formula & system & functional & remark & s-channel spin population in the atom's projector augmented-wave sphere [electrons] & p-projected spin density integrated over the atomic PAW sphere [electrons] & atomic d spin population ρ$_{d}$ within the PAW radius [electrons] \\
\hline
a-InGaZnO$_{4}$ model prepared by cooling at 3 K/ps & In atom (neighbours O at 2.11, 2.12, 2.14, 2.19, 2.23 and 2.52 Å; nearest metal Zn at 3.21 Å; 2.56 Å from the defect) at interstitial H (charge 0; as H on metal; nearest metals Zn at 1.8 Å, Zn at 2.1 Å, In at 2.6 Å, Zn at 2.8 Å and In at 3.1 Å) & LAK on r2SCAN geometries & a learned potential made the glass; the structure isn't a minimum in HSE06; this form is never the stable one in HSE06 & -0.003 & -0.004 & -0.001 \\